First-principles data

Crystal, Symmetry, Theory, Zero-point renormalization of the band gap (r2SCAN phonons) [meV], ΔE_g(300 K) vs. the clamped-nuclei gap (r²SCAN phonons) [meV], dE_g/dT near 300 K (r2SCAN phonons) [meV/K]
Mg2AlGe2P5, C2221, "r²SCAN's harmonic phonons, and in part a learned potential's expansion of a structure that it relaxed and DFT didn't", -89, -158, -0.364
LiMgInTe3, Cc, "r²SCAN's harmonic phonons, and in part a learned potential's expansion of a structure that it relaxed and DFT didn't", -111, -307, -0.853
AcSCl, F-43m, "r²SCAN's harmonic phonons, and in part a learned potential's expansion of a structure that it relaxed and DFT didn't", -244, -488, -1.162
wurtzite ZnO, -, "r²SCAN's harmonic phonons, and in part a learned potential's expansion of a structure that it relaxed and DFT didn't", -228, -301, -0.402
GaSi3C3N, R3m, "r²SCAN's harmonic phonons, and in part a learned potential's expansion of a structure that it relaxed and DFT didn't", -226, -259, -0.227